First-principles data

r2SCAN gives TlSr2NbO6 in P21/c a phonon free energy at 50 K of 52 meV per atom, a phonon free energy at 100 K of 50 meV per atom, a phonon free energy at 200 K of 37 meV per atom, a phonon free energy at 298 K of 16 meV per atom, a phonon free energy at 600 K of -89 meV per atom and a phonon free energy at 1000 K of -285 meV per atom.
r2SCAN predicts that ordered BeGe0.5Si0.5P2 in I-4 has a phonon free energy at 50 K of 67 meV per atom, a phonon free energy at 100 K of 66 meV per atom, a phonon free energy at 200 K of 58 meV per atom, a phonon free energy at 298 K of 44 meV per atom, a phonon free energy at 600 K of -37 meV per atom and a phonon free energy at 1000 K of -200 meV per atom.
r2SCAN+rVV10 predicts that ordered BiSbTe1.5Se1.5 in R3m has a phonon free energy at 50 K of 16 meV per atom, a phonon free energy at 100 K of 8 meV per atom, a phonon free energy at 200 K of -23 meV per atom, a phonon free energy at 298 K of -66 meV per atom, a phonon free energy at 600 K of -242 meV per atom and a phonon free energy at 1000 K of -536 meV per atom.
r2SCAN predicts that zinc-blende ZnSe in F-43m has a phonon free energy at 50 K of 28 meV per atom, a phonon free energy at 100 K of 23 meV per atom, a phonon free energy at 200 K of 2 meV per atom, a phonon free energy at 298 K of -30 meV per atom, a phonon free energy at 600 K of -172 meV per atom and a phonon free energy at 1000 K of -420 meV per atom.
r2SCAN+U gives Ag2MnF6 in P-3 a phonon free energy at 50 K of 46 meV per atom, a phonon free energy at 100 K of 42 meV per atom, a phonon free energy at 200 K of 24 meV per atom, a phonon free energy at 298 K of -2 meV per atom, a phonon free energy at 600 K of -123 meV per atom and a phonon free energy at 1000 K of -341 meV per atom.
r2SCAN predicts that CaCo2P2 in I4/mmm has a phonon free energy at 50 K of 47 meV per atom, a phonon free energy at 100 K of 45 meV per atom, a phonon free energy at 200 K of 35 meV per atom, a phonon free energy at 298 K of 15 meV per atom, a phonon free energy at 600 K of -87 meV per atom and a phonon free energy at 1000 K of -279 meV per atom.
r2SCAN predicts that tetragonal LaOF has a phonon free energy at 50 K of 46 meV per atom, a phonon free energy at 100 K of 44 meV per atom, a phonon free energy at 200 K of 32 meV per atom, a phonon free energy at 298 K of 10 meV per atom, a phonon free energy at 600 K of -97 meV per atom and a phonon free energy at 1000 K of -297 meV per atom.
r2SCAN+rVV10 predicts that SrYAgTe2S in Cmcm has a phonon free energy at 50 K of 21 meV per atom, a phonon free energy at 100 K of 15 meV per atom, a phonon free energy at 200 K of -11 meV per atom, a phonon free energy at 298 K of -49 meV per atom, a phonon free energy at 600 K of -209 meV per atom and a phonon free energy at 1000 K of -481 meV per atom.
r2SCAN predicts that Pb2O(SO4) in C2/m has a phonon free energy at 50 K of 69 meV per atom, a phonon free energy at 100 K of 65 meV per atom, a phonon free energy at 200 K of 48 meV per atom, a phonon free energy at 298 K of 23 meV per atom, a phonon free energy at 600 K of -88 meV per atom and a phonon free energy at 1000 K of -288 meV per atom.
r2SCAN+rVV10 predicts that K3Ba2US6 in C2/m has a phonon free energy at 50 K of 28 meV per atom, a phonon free energy at 100 K of 23 meV per atom, a phonon free energy at 200 K of 2 meV per atom, a phonon free energy at 298 K of -31 meV per atom, a phonon free energy at 600 K of -174 meV per atom and a phonon free energy at 1000 K of -423 meV per atom.
r2SCAN+U predicts that Al2CrO5 in C2/c has a phonon free energy at 50 K of 87 meV per atom, a phonon free energy at 100 K of 87 meV per atom, a phonon free energy at 200 K of 83 meV per atom, a phonon free energy at 298 K of 74 meV per atom, a phonon free energy at 600 K of 14 meV per atom and a phonon free energy at 1000 K of -119 meV per atom.
r2SCAN predicts that PbO2 in I41/amd has a phonon free energy at 50 K of 54 meV per atom, a phonon free energy at 100 K of 51 meV per atom, a phonon free energy at 200 K of 37 meV per atom, a phonon free energy at 298 K of 14 meV per atom, a phonon free energy at 600 K of -93 meV per atom and a phonon free energy at 1000 K of -292 meV per atom.
r2SCAN+rVV10 gives La3MgBi5 in P63/mcm a phonon free energy at 50 K of 14 meV per atom, a phonon free energy at 100 K of 5 meV per atom, a phonon free energy at 200 K of -29 meV per atom, a phonon free energy at 298 K of -74 meV per atom, a phonon free energy at 600 K of -259 meV per atom and a phonon free energy at 1000 K of -564 meV per atom.
r2SCAN predicts that SrGaGe in P63/mmc has a phonon free energy at 50 K of 24 meV per atom, a phonon free energy at 100 K of 18 meV per atom, a phonon free energy at 200 K of -6 meV per atom, a phonon free energy at 298 K of -41 meV per atom, a phonon free energy at 600 K of -193 meV per atom and a phonon free energy at 1000 K of -454 meV per atom.
r2SCAN gives tetragonal KCuF3 in I4/mcm a phonon free energy at 50 K of 41 meV per atom, a phonon free energy at 100 K of 38 meV per atom, a phonon free energy at 200 K of 23 meV per atom, a phonon free energy at 298 K of -3 meV per atom, a phonon free energy at 600 K of -121 meV per atom and a phonon free energy at 1000 K of -337 meV per atom.
r2SCAN+U gives Sr2CrO4Cl in Pbcm a phonon free energy at 50 K of 57 meV per atom, a phonon free energy at 100 K of 55 meV per atom, a phonon free energy at 200 K of 41 meV per atom, a phonon free energy at 298 K of 19 meV per atom, a phonon free energy at 600 K of -86 meV per atom and a phonon free energy at 1000 K of -281 meV per atom.
r2SCAN+U gives Sr2MnTaO6 in P21/c a phonon free energy at 50 K of 58 meV per atom, a phonon free energy at 100 K of 56 meV per atom, a phonon free energy at 200 K of 45 meV per atom, a phonon free energy at 298 K of 26 meV per atom, a phonon free energy at 600 K of -71 meV per atom and a phonon free energy at 1000 K of -257 meV per atom.
r2SCAN predicts that ordered Ag2Te0.5S2.5 in I4/m has a phonon free energy at 50 K of 24 meV per atom, a phonon free energy at 100 K of 18 meV per atom, a phonon free energy at 200 K of -7 meV per atom, a phonon free energy at 298 K of -43 meV per atom, a phonon free energy at 600 K of -197 meV per atom and a phonon free energy at 1000 K of -461 meV per atom.
r2SCAN predicts that CuFeSe2 in P-42m has a phonon free energy at 50 K of 28 meV per atom, a phonon free energy at 100 K of 23 meV per atom, a phonon free energy at 200 K of 1 meV per atom, a phonon free energy at 298 K of -31 meV per atom, a phonon free energy at 600 K of -175 meV per atom and a phonon free energy at 1000 K of -425 meV per atom.
r2SCAN+rVV10 predicts that B1 BaS has a phonon free energy at 50 K of 24 meV per atom, a phonon free energy at 100 K of 19 meV per atom, a phonon free energy at 200 K of -5 meV per atom, a phonon free energy at 298 K of -40 meV per atom, a phonon free energy at 600 K of -192 meV per atom and a phonon free energy at 1000 K of -453 meV per atom.
r2SCAN+U gives YMnGeO5 in P-1 a phonon free energy at 50 K of 70 meV per atom, a phonon free energy at 100 K of 69 meV per atom, a phonon free energy at 200 K of 60 meV per atom, a phonon free energy at 298 K of 45 meV per atom, a phonon free energy at 600 K of -38 meV per atom and a phonon free energy at 1000 K of -203 meV per atom.
r2SCAN+rVV10 gives HgInAsSe in R3m a phonon free energy at 50 K of 21 meV per atom, a phonon free energy at 100 K of 13 meV per atom, a phonon free energy at 200 K of -17 meV per atom, a phonon free energy at 298 K of -58 meV per atom, a phonon free energy at 600 K of -228 meV per atom and a phonon free energy at 1000 K of -512 meV per atom.
r2SCAN+U+rVV10 predicts that lepidocrocite (FeO(OH)) in Cmc21 has a phonon free energy at 50 K of 128 meV per atom, a phonon free energy at 100 K of 127 meV per atom, a phonon free energy at 200 K of 122 meV per atom, a phonon free energy at 298 K of 111 meV per atom, a phonon free energy at 600 K of 47 meV per atom and a phonon free energy at 1000 K of -85 meV per atom.
r2SCAN gives Ba3In2O5Se in P4/mmm a phonon free energy at 50 K of 40 meV per atom, a phonon free energy at 100 K of 36 meV per atom, a phonon free energy at 200 K of 17 meV per atom, a phonon free energy at 298 K of -12 meV per atom, a phonon free energy at 600 K of -141 meV per atom and a phonon free energy at 1000 K of -370 meV per atom.
r2SCAN+rVV10 gives ordered Cd0.5Zn0.5Se in R3m a phonon free energy at 50 K of 24 meV per atom, a phonon free energy at 100 K of 18 meV per atom, a phonon free energy at 200 K of -7 meV per atom, a phonon free energy at 298 K of -43 meV per atom, a phonon free energy at 600 K of -197 meV per atom and a phonon free energy at 1000 K of -461 meV per atom.
r2SCAN+U predicts that RbCr3O8 in C2/m has a phonon free energy at 50 K of 75 meV per atom, a phonon free energy at 100 K of 72 meV per atom, a phonon free energy at 200 K of 61 meV per atom, a phonon free energy at 298 K of 43 meV per atom, a phonon free energy at 600 K of -48 meV per atom and a phonon free energy at 1000 K of -221 meV per atom.
r2SCAN gives Na2BaCuV2O8 in C2/c a phonon free energy at 50 K of 64 meV per atom, a phonon free energy at 100 K of 62 meV per atom, a phonon free energy at 200 K of 50 meV per atom, a phonon free energy at 298 K of 31 meV per atom, a phonon free energy at 600 K of -66 meV per atom and a phonon free energy at 1000 K of -249 meV per atom.
r2SCAN gives Ga2Al2GeO8 in C2/m a phonon free energy at 50 K of 83 meV per atom, a phonon free energy at 100 K of 82 meV per atom, a phonon free energy at 200 K of 77 meV per atom, a phonon free energy at 298 K of 65 meV per atom, a phonon free energy at 600 K of -3 meV per atom and a phonon free energy at 1000 K of -147 meV per atom.
r2SCAN gives TaRhGe in F-43m a phonon free energy at 50 K of 33 meV per atom, a phonon free energy at 100 K of 30 meV per atom, a phonon free energy at 200 K of 14 meV per atom, a phonon free energy at 298 K of -13 meV per atom, a phonon free energy at 600 K of -139 meV per atom and a phonon free energy at 1000 K of -365 meV per atom.
r2SCAN+rVV10 gives C2H4LiNaO5 in P-1 a phonon free energy at 50 K of 160 meV per atom, a phonon free energy at 100 K of 158 meV per atom, a phonon free energy at 200 K of 149 meV per atom, a phonon free energy at 298 K of 135 meV per atom, a phonon free energy at 600 K of 64 meV per atom and a phonon free energy at 1000 K of -72 meV per atom.
r2SCAN+rVV10 predicts that GeAs2Te4 in Pnma has a phonon free energy at 50 K of 18 meV per atom, a phonon free energy at 100 K of 11 meV per atom, a phonon free energy at 200 K of -19 meV per atom, a phonon free energy at 298 K of -60 meV per atom, a phonon free energy at 600 K of -231 meV per atom and a phonon free energy at 1000 K of -518 meV per atom.
r2SCAN predicts that Sr4SnO6 in R-3c has a phonon free energy at 50 K of 49 meV per atom, a phonon free energy at 100 K of 47 meV per atom, a phonon free energy at 200 K of 34 meV per atom, a phonon free energy at 298 K of 13 meV per atom, a phonon free energy at 600 K of -93 meV per atom and a phonon free energy at 1000 K of -290 meV per atom.